Computed values

PBEsol on HSE06 geometries predicts that interstitial Ti in monoclinic HfO2 in P21/c (charge +3, spin 1/2, about C1 symmetry, nucleus: O with 1 Ti at 1.97 Å and 3 Hf at 2.14 to 2.23 Å, 1.97 Å from the atom with the most spin) has an a_iso(¹⁷O) of 2.59 MHz, an axial component of the ¹⁷O hyperfine tensor, (A∥ − A_iso)/2 of -3.91 MHz, a ¹⁷O NQCC of -1.16 MHz and a net spin within the atom's Voronoi cell of 0.029 electrons.
PBEsol on HSE06 geometries predicts that the complex formed by a hydrogen interstitial and the oxygen self-interstitial in hexagonal lanthanum oxide (charge 0, spin 1/2, about Cs symmetry, nucleus: O with 4 La at 2.35 to 2.50 Å, 2.7 Å from the atom with the most spin) (remark: this charge is never the stable one) has an a_iso(¹⁷O) of -1.72 MHz, an axial component of the ¹⁷O hyperfine tensor, (A∥ − A_iso)/2 of -4.03 MHz, a ¹⁷O NQCC of -1.11 MHz and a net spin within the atom's Voronoi cell of 0.025 electrons.
DD-PBE0 on HSE06 geometries gives a zinc monovacancy in zinc oxide (ZnO) (charge +1, spin 3/2, about C3v symmetry, nucleus: O with 3 Zn at 1.91 Å, 3.41 Å from the atom with the most spin) an a_iso(¹⁷O) of -6.93 MHz, an axial component of the ¹⁷O hyperfine tensor, (A∥ − A_iso)/2 of -6.27 MHz, a ¹⁷O NQCC of 0.83 MHz and a net spin within the atom's Voronoi cell of 0.130 electrons.
r2SCAN on HSE06 geometries gives the complex formed by a carbon atom occupying an oxygen lattice site and a hydrogen interstitial in alpha-quartz silica (charge 0, spin 1/2, about C1 symmetry, nucleus: O with 2 Si at 1.61 Å, 3.3 Å from the atom with the most spin) (remark: in a test radical the isotropic part was over 25% off the all-electron value) an a_iso(¹⁷O) of -5.60 MHz and an axial component of the ¹⁷O hyperfine tensor, (A∥ − A_iso)/2 of -1.32 MHz.
HSE06 gives Fe on Ga's site next to interstitial H in beta-Ga2O3 in C2/m (charge +1, spin 5/2, on the Ga site with 6 O at a mean 2.00 Å, about Cs symmetry, nucleus: O with 2 Ga at 1.84 to 1.96 Å and 1 Fe at 1.92 Å, 1.92 Å from the atom with the most spin, mean of 2 alike) an a_iso(¹⁷O) of -13.7 MHz, an axial component of the ¹⁷O hyperfine tensor, (A∥ − A_iso)/2 of -2.19 MHz, a ¹⁷O NQCC of 4.10 MHz, an EFG asymmetry parameter η of 0.66, a net spin within the atom's Voronoi cell of 0.157 electrons and a s contribution to the site's PAW-sphere spin magnetisation of 0.008 electrons.
PBEsol on HSE06 geometries predicts that a zirconium monovacancy in monoclinic zirconia in P2_1/c, #14 (charge -3, spin 1/2, about C1 symmetry, nucleus: O with 2 Zr at 2.06 to 2.12 Å and 1 O at 2.20 Å, with the most spin) (remark: this charge is never the stable one) has an a_iso(¹⁷O) of -24.0 MHz, an axial component of the ¹⁷O hyperfine tensor, (A∥ − A_iso)/2 of -99.8 MHz, a ¹⁷O NQCC of -10.1 MHz and a net spin within the atom's Voronoi cell of 0.662 electrons.
r2SCAN on HSE06 geometries gives interstitial F next to interstitial F in bixbyite In2O3 in Ia-3 (charge -1, spin 1/2, about C1 symmetry, nucleus: O with 4 In at 2.13 to 2.20 Å, 2.67 Å from the atom with the most spin) (remark: in a test radical the isotropic part was over 25% off the all-electron value) an a_iso(¹⁷O) of -10.5 MHz and an axial component of the ¹⁷O hyperfine tensor, (A∥ − A_iso)/2 of -11.7 MHz.
r2SCAN on HSE06 geometries gives the oxygen self-interstitial in alpha-alumina in R-3c, #167 (charge +2, spin 1, about C1 symmetry, nucleus: O with 4 Al at 1.87 to 2.02 Å, 2.19 Å from the atom with the most spin) (remark: a lower, rearranged state exists; the ground state is unsure; in a test radical the isotropic part was over 25% off the all-electron value) an a_iso(¹⁷O) of -17.5 MHz and an axial component of the ¹⁷O hyperfine tensor, (A∥ − A_iso)/2 of -17.0 MHz.
PBEsol on HSE06 geometries gives a copper atom occupying a hafnium lattice site in ordered Hf0.5Zr0.5O2 in Pc, #7 (polar orthorhombic phase, Hf and Zr in alternate (001) planes, charge 0, spin 3/2, about C1 symmetry, nucleus: O with 1 Cu at 1.98 Å, 1 Hf at 2.12 Å and 2 Zr at 2.14 to 2.27 Å, 1.98 Å from the atom with the most spin) (remark: a lower, rearranged state exists) an a_iso(¹⁷O) of -15.2 MHz, an axial component of the ¹⁷O hyperfine tensor, (A∥ − A_iso)/2 of -9.93 MHz, a ¹⁷O NQCC of -3.00 MHz and a net spin within the atom's Voronoi cell of 0.182 electrons.
HSE06 gives a germanium atom occupying a silicon lattice site in sinoite (disilicon dinitride oxide) (charge -1, spin 1/2, about C1 symmetry, nucleus: O with 1 Si at 1.61 Å and 1 Ge at 1.89 Å, 1.89 Å from the atom with the most spin) (remark: this charge is never the stable one) an a_iso(¹⁷O) of -155 MHz, an axial component of the ¹⁷O hyperfine tensor, (A∥ − A_iso)/2 of -29.3 MHz, a ¹⁷O NQCC of 3.86 MHz, an EFG asymmetry parameter η of 0.79, a net spin within the atom's Voronoi cell of 0.188 electrons and a s contribution to the site's PAW-sphere spin magnetisation of 0.017 electrons.
PBEsol on HSE06 geometries predicts that an aluminum atom occupying a titanium lattice site in anatase (titanium dioxide) (charge 0, spin 1/2, about Cs symmetry, nucleus: O with 1 Al at 1.94 Å and 2 Ti at 2.07 to 2.28 Å, with the most spin) (remark: a lower, rearranged state exists) has an a_iso(¹⁷O) of -26.4 MHz, an axial component of the ¹⁷O hyperfine tensor, (A∥ − A_iso)/2 of -97.7 MHz, a ¹⁷O NQCC of -10.1 MHz and a net spin within the atom's Voronoi cell of 0.670 electrons.
PBEsol on HSE06 geometries predicts that an oxygen monovacancy in magnesium oxide (MgO) (charge +1, spin 1/2, about Oh symmetry, nucleus: O with 6 Mg at 2.10 to 2.11 Å, 3.57 Å from the atom with the most spin, mean of 24 alike) has an a_iso(¹⁷O) of -1.33 MHz, an axial component of the ¹⁷O hyperfine tensor, (A∥ − A_iso)/2 of -0.10 MHz, a ¹⁷O NQCC of -0.04 MHz and a net spin within the atom's Voronoi cell of 0.000 electrons.
r2SCAN on HSE06 geometries gives an iridium atom occupying a gallium lattice site in IGZO (InGaZnO4) in P2/m, #10 (Ga and Zn ordered in rows, charge +1, spin 1/2, about Cs symmetry, nucleus: O with 1 Ga at 1.89 Å, 1 Ir at 1.94 Å and 1 Zn at 2.06 Å, 1.94 Å from the atom with the most spin, mean of 2 alike) (remark: in a test radical the isotropic part was over 25% off the all-electron value) an a_iso(¹⁷O) of -51.0 MHz and an axial component of the ¹⁷O hyperfine tensor, (A∥ − A_iso)/2 of -14.8 MHz.
DD-PBE0 on HSE06 geometries gives a nitrogen atom occupying an oxygen lattice site in rutile tin dioxide in P4_2/mnm, #136 (charge +3, spin 1, about C1 symmetry, nucleus: O with 3 Sn at 2.06 to 2.15 Å, 2.7 Å from the atom with the most spin) (remark: this charge is never the stable one) an a_iso(¹⁷O) of -8.76 MHz, an axial component of the ¹⁷O hyperfine tensor, (A∥ − A_iso)/2 of -4.41 MHz, a ¹⁷O NQCC of 6.76 MHz and a net spin within the atom's Voronoi cell of 0.051 electrons.
DD-PBE0 on HSE06 geometries predicts that the complex formed by an oxygen monovacancy and an oxygen monovacancy in hafnon (hafnium silicate) (charge -1, spin 1/2, about C1 symmetry, nucleus: O with 1 Si at 1.70 Å and 2 Hf at 2.09 to 2.22 Å, 4.15 Å from the atom with the most spin) (remark: this charge is never the stable one) has an a_iso(¹⁷O) of -16.7 MHz, an axial component of the ¹⁷O hyperfine tensor, (A∥ − A_iso)/2 of -1.46 MHz, a ¹⁷O NQCC of -3.02 MHz and a net spin within the atom's Voronoi cell of 0.012 electrons.